Simulation summary

We ran a mean-field microkinetic model on RPBE//rev-vdW-DF2 (worse than guessing on published processes) on thermal ALD of HfSi on Si-terminated HfSi(210) (axes b < c < a) from Hf(CH3)2Cp2, then SiCl4, then H2 (doses: 10 Pa for 2 s then 100 Pa for 10 s then 100 Pa for 10 s, with 5 s purges) (remark: this model missed its lab check; the model has no sink for the precursor's carbon, so any that stays limits growth; some by-products' volatility is assumed; no growth of HfSi; that may be false, as this functional puts deposition too far uphill) and found that its net Hf GPC at 400 °C is 0.00 atoms/nm² and its net Si GPC at 400 °C is 0.00 atoms/nm².